Calculated properties

Q: What does r²SCAN give for Fe12P7Yb2 [P-6]?
A: The logarithmic volume derivative of the magnetic moment is 1.32 and the bulk modulus is 117 GPa.

Q: What does r²SCAN give for CrMo8 [I4/mmm]?
A: The logarithmic volume derivative of the magnetic moment is 8.36 and the bulk modulus is 245 GPa.

Q: What does r²SCAN+U give for Ba2NbNiO6 [Fm-3m]?
A: The logarithmic volume derivative of the magnetic moment is 2.12 and the bulk modulus is 139 GPa.

Q: What does r²SCAN+U give for Fe3O24P6Sb2Ti [P1]?
A: The logarithmic volume derivative of the magnetic moment is 0.01 and the bulk modulus is 60.6 GPa.

Task: estimate the r²SCAN result for FeNi6Pt [P4/mmm].
Answer: logarithmic volume derivative of the magnetic moment 0.68 and bulk modulus 217 GPa

Q: What does r²SCAN give for CV3Zn [Cmcm]?
A: The logarithmic volume derivative of the magnetic moment is 18.6 and the bulk modulus is 178 GPa.

Task: estimate the r²SCAN+U result for CaLaCuFeO6 [Pc].
Answer: logarithmic volume derivative of the magnetic moment 0.46 and bulk modulus 164 GPa

Task: estimate the r²SCAN result for Mg2Ni9Sc [R-3m].
Answer: logarithmic volume derivative of the magnetic moment 1.64 and bulk modulus 155 GPa

Task: estimate the r²SCAN result for Eu5Nb4O15 [P-3m1].
Answer: logarithmic volume derivative of the magnetic moment 0.05 and bulk modulus 136 GPa

Q: What does r²SCAN give for Nb2SnV [P4_2/mmc]?
A: The logarithmic volume derivative of the magnetic moment is 2.30 and the bulk modulus is 151 GPa.

Q: What does r²SCAN give for CuMnSe3Sr [P2_1/m]?
A: The logarithmic volume derivative of the magnetic moment is 0.41 and the bulk modulus is 45.7 GPa.

Q: What does r²SCAN give for NiPd2Pt5 [I4/mmm]?
A: The logarithmic volume derivative of the magnetic moment is 1.26 and the bulk modulus is 231 GPa.

Task: estimate the r²SCAN result for Cr8Cu3GeS16 [R3m].
Answer: logarithmic volume derivative of the magnetic moment 0.50 and bulk modulus 94.9 GPa

Q: What does r²SCAN give for Nb5Se8Sr [C2/m]?
A: The logarithmic volume derivative of the magnetic moment is 3.25 and the bulk modulus is 83.7 GPa.

Q: What does r²SCAN+U give for Ba4LaMn3O12 [R-3m]?
A: The logarithmic volume derivative of the magnetic moment is 0.48 and the bulk modulus is 109 GPa.

Task: estimate the r²SCAN+rVV10 result for S12V7 [C2/m].
Answer: logarithmic volume derivative of the magnetic moment 2.10 and bulk modulus 54.6 GPa